DFT results

According to r2SCAN molecular dynamics, the recoil ejection of AlBr from the surface of clean Al(110) + 2.2 Br/nm² (single trajectory, recoil energy 2.786 eV, whole AlBr group kicked along the outward surface normal, 7 Al–Al bonds to the surface, group's Al atom 2.31 Å below the topmost atom, 0.90 nm² cell, 0 K) has a force pulling the AlBr fragment back toward the surface at 23.44 fs of 1.15 eV/Å, a force pulling the AlBr fragment back toward the surface at 50.71 fs of 1.32 eV/Å, a force pulling the AlBr fragment back toward the surface at 81.88 fs of 1.07 eV/Å, a force pulling the AlBr fragment back toward the surface at 120.84 fs of 0.70 eV/Å, a force pulling the AlBr fragment back toward the surface at 167.59 fs of 0.52 eV/Å and a force pulling the AlBr fragment back toward the surface at 233.82 fs of 0.17 eV/Å.